| compound | system | method | remark | result |
|---|---|---|---|---|
| tetragonal P42/nmc ZrO2 with La and Ta substituting 6.25% and 6.25% of the cations, respectively | film constrained in plane to the (001) net of the polar phase, biaxially strained by -2%, own lowest-energy orientation, alloy modeled by one Zr28La2Ta2O64 SQS | r²SCAN+rVV10 | - | mean Z* of La 4.29 e; mean Z* of Zr 5.45 e; mean Z* of Ta 6.12 e; mean Z* of O -2.71 e |
| polar orthorhombic HfO2 (space group Pca2_1) with 6.25% of the cations replaced by La and 6.25% by Ta | (001)-oriented film at 0% biaxial strain, single Hf28La2Ta2O64 special quasirandom structure | r²SCAN+rVV10 | - | mean Z* of La 4.33 e; mean Z* of Hf 5.23 e; mean Z* of Ta 6.19 e; mean Z* of O -2.61 e |
| P42/nmc tetragonal HfO2:(La,F), La on 3.12% of cation sites, F on 1.56% of anion sites | relaxed lattice parameters and positions (zero stress), one Hf31LaO63F SQS, no configurational averaging | r²SCAN+rVV10 | the tetragonal cell is distorted, and is tetragonal only on average | mean Z* of La 4.20 e; mean Z* of Hf 5.23 e; mean Z* of O -2.62 e; mean Z* of F -1.56 e |
| polar orthorhombic (Pca21) Hf0.5Zr0.5O2 with La on 6.25% of the cation sites and compensating vacancies on 1.56% of the O sites | (111)-oriented film at 0% biaxial strain, single Hf15Zr15La2O63 special quasirandom structure | r²SCAN+rVV10 | - | mean Z* of La 4.30 e; mean Z* of Hf 5.23 e; mean Z* of Zr 5.29 e; mean Z* of O -2.64 e |
| P21/c monoclinic ZrO2 with cation-site La (12.5%) and anion-site F (6.25%) | relaxed lattice parameters and positions (zero stress), one Zr28La4O60F4 SQS, no configurational averaging | r²SCAN+rVV10 | - | mean Z* of La 4.35 e; mean Z* of Zr 5.23 e; mean Z* of O -2.63 e; mean Z* of F -1.56 e |
| polar orthorhombic (Pca21) ZrO2 with La on 6.25% of the cation sites and compensating vacancies on 1.56% of the O sites | (001)-oriented film at +1% biaxial strain, single Zr30La2O63 special quasirandom structure | r²SCAN+rVV10 | - | mean Z* of La 4.30 e; mean Z* of Zr 5.35 e; mean Z* of O -2.68 e |
| polar orthorhombic Hf0.5Zr0.5O2 (space group Pca2_1) with 12.5% of the cations replaced by La and 12.5% by Nb | relaxed lattice parameters and positions (zero stress), one Hf12Zr12La4Nb4O64 SQS, no configurational averaging | r²SCAN+rVV10 | - | mean Z* of La 4.33 e; mean Z* of Hf 5.29 e; mean Z* of Zr 5.40 e; mean Z* of Nb 6.24 e; mean Z* of O -2.66 e |
| polar orthorhombic (Pca21) HfO2 with La on 6.25% of the cation sites and compensating vacancies on 1.56% of the O sites | (111)-oriented film at -3% biaxial strain, single Hf30La2O63 special quasirandom structure | r²SCAN+rVV10 | - | mean Z* of La 4.32 e; mean Z* of Hf 5.18 e; mean Z* of O -2.60 e |
| polar orthorhombic (Pca2_1) ZrO2, La on 12.5% of cation sites, Ti on 6.25% of cation sites, compensating O vacancies on 3.12% of O sites | relaxed lattice parameters and positions (zero stress), one Zr26La4Ti2O62 SQS, no configurational averaging | r²SCAN+rVV10 | the polar phase is strongly distorted | mean Z* of La 4.29 e; mean Z* of Zr 5.37 e; mean Z* of Ti 4.94 e; mean Z* of O -2.69 e |
| Pca21-phase ZrO2 with lanthanum on 6.25% of its cation sites, 1.56% of its O sites vacant to compensate and a further 1.56% vacant without compensation | relaxed lattice parameters and positions (zero stress), one Zr30La2O62 SQS, no configurational averaging | r²SCAN+rVV10 | the gap is narrow, which makes responses unsure | mean Z* of La 3.97 e; mean Z* of Zr 5.34 e; mean Z* of O -2.71 e |
| monoclinic (P21/c) HfO2 with La on 6.25% of the cation sites and F on 3.12% of the anion sites | stress-free, one quasi-random Hf30La2O62F2 cell | r²SCAN+rVV10 | - | mean Z* of La 4.32 e; mean Z* of Hf 5.12 e; mean Z* of O -2.57 e; mean Z* of F -1.56 e |
| polar orthorhombic (Pca21) HfO2 with La on 6.25% of the cation sites and compensating vacancies on 1.56% of the O sites | relaxed lattice parameters and positions (zero stress), one Hf30La2O63 SQS, no configurational averaging | r²SCAN+rVV10 | - | mean Z* of La 4.29 e; mean Z* of Hf 5.18 e; mean Z* of O -2.60 e |
| La,Gd-codoped t-ZrO2 (P42/nmc) with 3.12% La and 3.12% Gd on the cation sublattice and 1.56% of O sites vacant for charge compensation | relaxed lattice parameters and positions (zero stress), one Zr30LaGdO63 SQS, no configurational averaging | r²SCAN+rVV10 | - | mean Z* of La 4.24 e; mean Z* of Zr 5.43 e; mean Z* of Gd 4.08 e; mean Z* of O -2.72 e |
| La-doped, O-deficient tetragonal ZrO2 (P42/nmc) with La on 18.8% of cation sites and compensating vacancies on 4.69% of O sites | relaxed lattice parameters and positions (zero stress), one Zr26La6O61 SQS, no configurational averaging | r²SCAN+rVV10 | the tetragonal cell is distorted, and is tetragonal only on average; nearer to cubic than to tetragonal | mean Z* of La 4.24 e; mean Z* of Zr 5.38 e; mean Z* of O -2.71 e |
| P21/c monoclinic phase of HfO2 with La dopants on 6.25% of cation sites and Nb co-dopants on 6.25% | relaxed lattice parameters and positions (zero stress), one Hf28La2Nb2O64 SQS, no configurational averaging | r²SCAN+rVV10 | - | mean Z* of La 4.33 e; mean Z* of Hf 5.18 e; mean Z* of Nb 6.19 e; mean Z* of O -2.59 e |
| La-doped, O-deficient tetragonal Hf0.5Zr0.5O2 (P42/nmc) with La on 12.5% of cation sites and compensating vacancies on 3.12% of O sites | film constrained in plane to the (001) net of the polar phase, biaxially strained by +2%, own lowest-energy orientation, alloy modeled by one Hf14Zr14La4O62 SQS | r²SCAN+rVV10 | the tetragonal cell is distorted, and is tetragonal only on average | mean Z* of La 4.20 e; mean Z* of Hf 5.22 e; mean Z* of Zr 5.30 e; mean Z* of O -2.65 e |
| La,Ge-codoped t-ZrO2 (P42/nmc) with 6.25% La and 3.12% Ge on the cation sublattice and 1.56% of O sites vacant for charge compensation | relaxed lattice parameters and positions (zero stress), one Zr29La2GeO63 SQS, no configurational averaging | r²SCAN+rVV10 | - | mean Z* of La 4.26 e; mean Z* of Zr 5.40 e; mean Z* of Ge 3.83 e; mean Z* of O -2.68 e |
| monoclinic (P21/c) ZrO2 with La on 3.12% of the cation sites, Al on 3.12% of the cation sites and compensating vacancies on 1.56% of the O sites | stress-free, one quasi-random Zr30LaAlO63 cell | r²SCAN+rVV10 | - | mean Z* of La 4.36 e; mean Z* of Zr 5.26 e; mean Z* of Al 3.52 e; mean Z* of O -2.63 e |
| La-doped, O-deficient tetragonal HfO2 (P42/nmc) with La on 12.5% of cation sites and compensating vacancies on 3.12% of O sites | film constrained in plane to the (111) net of the polar phase, biaxially strained by 0%, own lowest-energy orientation, alloy modeled by one Hf28La4O62 SQS | r²SCAN+rVV10 | the tetragonal cell is distorted, and is tetragonal only on average; nearer to cubic than to tetragonal | mean Z* of La 4.22 e; mean Z* of Hf 5.20 e; mean Z* of O -2.62 e |